Crystal & System & Theory & Lattice thermal conductivity at 300 K, averaged over x, y and z [W/mK] & in-plane (⊥ c) lattice thermal conductivity at 300 K [W/mK] & Lattice thermal conductivity parallel to c (300 K) [W/mK] & Orientation-averaged phonon thermal conductivity at 300 K for isotopically pure material [W/mK] \\
\hline
1T-HfSe$_2$ & ε_[11$\bar{2}$0] = -0.5%, uniaxial & PET-MAD-S 1.6+D3(BJ) (machine-learned potential) & 5.874 & 8.088 & 1.447 & 5.924 \\